Calculations on AgGa3AsPSe2 (P2) (P2 order) with hybrid DFT (HSE06) yield a density ρ of 5.179 g/cm³, an average nearest-neighbor distance of 2.434 Å, a unit cell dimension a of 5.583 Å, a unit cell dimension b of 11.94 Å, a c lattice constant of 8.834 Å and a lattice angle β of the conventional cell of 108.4 °.

Calculations on ordered Sn₀.₅Ge₀.₅S₀.₅Se₁.₅ (P2₁/m) (+4.5% biaxial strain in the (100) plane) with HSE06+D3 yield a calculated smallest direct gap of 1.037 eV, an E(ε) − E(0) of 41.57 meV/atom and a ⟨σ∥⟩ (tension positive) of 5.673 GPa.

Calculations on TiFe₄Ir (F-43m) (+2.4% uniaxial strain along [001], other dimensions held) with vdW-DF-cx yield a calculated electronic band gap of 0.0 eV.

With SCAN, we obtain for ZrCrSi4C6 (Pmm2) a density of states N(E) averaged over approximately EF ± 0.4 eV of 0.138 states/eV per atom, a spin polarisation of the electronic states near the Fermi level of 61.52 % and a highest spin magnetic moment among all atomic sites of 2.096 μ_B.

Calculations on TaTiPt₂ (P4/mmm) with TM yield a ΔHf of -0.6 eV atom⁻¹.

Calculations on In₅BN₅As (Cm) with TM yield a density of states N(E) averaged over approximately EF ± 0.4 eV of 0.084 states/eV per atom.

With r2SCAN+D3(BJ), we obtain for C₅₂H₄₆Se₄ (P-1) a ΔHf of 0.0 eV atom⁻¹.

Calculations on Fe₅Ni₃ (I4/mmm) with SCAN+rVV10 yield a total magnetic moment per atom of 2.1 μB/atom. Experiment gives Fe0.625Ni0.375 (alloy) a saturation moment per atom of 1.914 μB (2 K, mean moment, mainly fcc).

With optPBE-vdW, we obtain for Ni₃Pt₅Si₄ (I-42m) (I-42m order with 75% unlike pairs) a ΔHf of -0.6 eV atom⁻¹.

Calculations on AlN (R3m) with DFT (r2SCAN) yield a hole effective mass (harmonic mean over directions) of 0.759 m_0.

With r2SCAN+rVV10, we obtain for IrPt2PdSi4 (Pm) (+2% biaxial strain in the (010) plane) a calculated electronic band gap of 0.0 eV.

With MACE-MPA-0 (machine-learned potential), we obtain for Nb₂C (P-3m1) (+1.5% biaxial strain in the (10-10) plane) a volume of 14 A^3/atom.

With hybrid DFT (HSE06), we obtain for HfZr₂CoNi₂Al₃ (Amm2) (+2% biaxial strain in the (001) plane) a density of states N(E) averaged over approximately EF ± 0.2 eV of 0.467 states/eV per atom, an E(ε) − E(0) of 7.858 meV/atom and a ⟨σ∥⟩ (tension positive) of 4.071 GPa.

With r2SCAN+D3(BJ), we obtain for ZrSnPt₃Se₁₀ (P3m1) (-0.8% biaxial strain in the (0001) plane) a volume of 23 A^3/atom.

With EAM (force field), we obtain for Pd₂CoNi₄ (Imm2) a volume of 12 A^3/atom.

With optPBE-vdW, we obtain for RhNi₆Cu (P4/mmm) a total magnetic moment per atom of 0.5 μB/atom.